Simulation summary

- As on Ga's site with added H near the interface of Al2O3 on As-terminated In0.5Ga0.5As(001), 8.3 Å into the In0.5Ga0.5As from interface 1, the upper As-terminated (001) face of In0.5Ga0.5As against Al2O3: HISS (remark: one site in one model; shallow levels aren't counted; the passivant doesn't stay bonded at the defect) stable charge across the gap of In0.5Ga0.5As 1 e